| Formula | Symmetry | Theory | Reflectivity at 450 nm [%] | Reflectivity at 550 nm [%] | Reflectivity at 633 nm [%] | Reflectivity at 650 nm [%] |
|---|---|---|---|---|---|---|
| SrRh₆Se₈ | R3̄ | r²SCAN | 44 | 48 | 48 | 48 |
| Hf₂Pd₂Au₂InAl | P4̄m2 | r²SCAN | 40 | 43 | 51 | 53 |
| Y2Ni3Cu4 | Fmmm | r²SCAN | 50 | 52 | 58 | 60 |
| BaPtSi | P2₁/c | r²SCAN | 33 | 40 | 46 | 46 |
| InGa3Sn3 | P63/m | r²SCAN | 90 | 90 | 90 | 90 |
| Y₅CuGa₄ | P4/mmm | r²SCAN | 61 | 58 | 60 | 60 |
| Sr₅In₂Al₃Sn | P6̄m2 | r²SCAN | 51 | 53 | 53 | 54 |
| Zr₅Mo | P4/mmm | r²SCAN | 51 | 48 | 56 | 56 |
| SrSnSb | Cmcm | r²SCAN+rVV10 | 45 | 37 | 33 | 32 |
| Co4AuSe8 | F-43m | r²SCAN | 42 | 44 | 41 | 42 |
| Al3C | R-3m | r²SCAN | 59 | 61 | 60 | 60 |
| Ti2Sn | Cmcm | r²SCAN | 49 | 49 | 53 | 53 |